| Formula | Symmetry | System | Theory | Remark | Substitutional energy [eV] |
|---|---|---|---|---|---|
| Sc12InAl3 | P4/mmm | Cd substituting for Al (site 2 of 2), 1 in 6 | GAM | doubtful: it includes the strain energy of another functional's geometry | 0.64 |
| NbRh | P4/mmm, No. 123 | substitutional Ti on the Nb site, 1 in 16 | DFT-HSE06 | doubtful | -0.62 |
| NbVGe2Sb2 | P4mm | scandium-for-niobium substitution, 1 out of 4 | PET-MAD-S 1.6 (machine-learned potential) | - | -0.56 |
| brownmillerite Ca$_2$Al$_2$O$_5$ | - | substitutional Co on the Ca site, 1 in 8 | DFT-r2SCAN | - | 5.26 |
| Ni$_5$Sb$_2$ | P-1, No. 2 | substitutional Bi on the Sb site (10-fold site), 1 in 8 | OFR2 | doubtful: it includes the strain energy of another functional's geometry | 1.05 |
| MgZn$_2$O$_3$ | P3m1, No. 156 | substitutional Ga on the Zn site (site 4 of 4), 1 in 16 | DFT-HSE06 | doubtful: it includes the strain energy of another functional's geometry | 0.30 |
| LiIrPb$_2$O$_6$ | R3, No. 146 | substitutional Ga on the Pb site (site 2 of 2), 1 in 8 | DFT-PBEsol | - | -0.79 |
| U$_3$H$_2$O$_{10}$ | P-1, No. 2 | substitutional P on the O site (site 5 of 5), 1 in 20 | DFT-HSE06 | doubtful: it includes the strain energy of another functional's geometry | 6.49 |
| ZrAuGa$_2$ | P4/mmm, No. 123 | substitutional Li on the Ga site, 1 in 16 | DFT-HSE06 | doubtful | 0.32 |
| L12 PtNi$_3$ | Pm-3m, No. 221 | substitutional Au on the Ni site, 1 in 24 | DFT-HSE06 | doubtful: the cell isn't fully relaxed | -0.40 |
| TiGeO$_4$ | Pmc2$_1$, No. 26 | substitutional Cl on the O site (next to 2 Ge and 1 Ti), 1 in 16 | vdW-DF2 | doubtful: it includes the strain energy of another functional's geometry | 3.27 |
| Sc$_4$ZrZn | P4/mmm, No. 123 | substitutional Ag on the Zn site, 1 in 4 | BEEF-vdW | - | 0.43 |
| HfZrCS | P-6m2, No. 187 | substitutional F on the S site (next to 6 Hf), 1 in 8 | DFT (LDA) | doubtful: it includes the strain energy of another functional's geometry | 0.13 |
| Cs$_2$SnCl$_4$Br$_2$ | I4/mmm, No. 139 | substitutional I on the Cl site, 1 in 16 | DFT-PBEsol | - | 0.81 |
| Ti4MnCu | P4/mmm | Zr substituting for Ti (13-fold site), 1 in 16 | optPBE-vdW | doubtful: it includes the strain energy of another functional's geometry | 0.47 |
| CaSi$_3$ | I4/mmm, No. 139 | substitutional Bi on the Si site (site 2 of 2), 1 in 48 | DFT-HSE06 | - | 0.75 |
| Na$_3$TeF | Pm-3m, No. 221 | substitutional I on the Te site, 1 in 8 | MS-PBEl | doubtful: it includes the strain energy of another functional's geometry | 1.59 |
| ordered GaSe$_{0.625}$S$_{0.375}$ | P3m1, No. 156 | substitutional Ge on the Ga site (site 2 of 8), 1 in 24 | DFT (LDA) | doubtful: it includes the strain energy of another functional's geometry | 1.78 |
| YRu2Ge2 | I4/mmm | Sb substituting for Ge, 1 in 10 | PET-OMAD-S (machine-learned potential) | - | 0.73 |
| Sc$_5$ZrRu$_6$ | C2/m, No. 12 | substitutional Ta on the Sc site (site 3 of 3), 1 in 10 | DFT-PBEsol | - | -0.69 |
| Ag2ZnI4 | Pmn21 | Ga substituting for Zn, 1 in 4 | r2SCAN+D4 | - | 1.32 |
| bridgmanite (MgSiO$_3$) | - | substitutional Ta on the Mg site, 1 in 8 | DFT-r2SCAN | doubtful: it includes the strain energy of another functional's geometry | 8.45 |
| Nb3In | P4/mmm | Sn substituting for In, 1 in 8 | SevenNet-0 (machine-learned potential) | - | -0.37 |
| ordered Cs$_{0.5}$K$_{0.5}$O | C2/c, No. 15 | substitutional Sr on the K site, 1 in 8 | DFT-r2SCAN | - | -0.38 |
| In2Ga3Al3P8 | Pm | Zn substituting for In (site 1 of 2), 1 in 4 | DFT-HSE06 | - | 0.88 |
| TiAl3-type Pd$_3$In | - | substitutional Re on the In site, 1 in 8 | optB86b-vdW | doubtful: it includes the strain energy of another functional's geometry | 2.60 |
| L12 NbRu$_3$ | - | substitutional Al on the Nb site, 1 in 8 | SevenNet-l3i5 (machine-learned potential) | - | -0.37 |
| BaAg$_2$SnSe$_3$Te | P1, No. 1 | substitutional Cd on the Ag site (site 1 of 2), 1 in 8 | DFT-PBEsol | - | 0.05 |
| D022 TaAl$_3$ | I4/mmm, No. 139 | substitutional W on the Ta site, 1 in 9 | rev-vdW-DF2 | doubtful: it includes the strain energy of another functional's geometry | 0.85 |
| MoO2Cl2 | - | N substituting for O (site 2 of 2) in a sheet, 1 in 8 | DFT-HSE06 | - | 4.72 |
| Cd$_5$ZnTe$_6$ | R3, No. 146 | substitutional Se on the Te site (site 3 of 4), 1 in 12 | DFT-r2SCAN | - | -0.36 |
| CaIn5O8 | F-43m | Zn substituting for In (4-fold site), 1 in 20 | DFT (LDA) | doubtful: it includes the strain energy of another functional's geometry | -0.49 |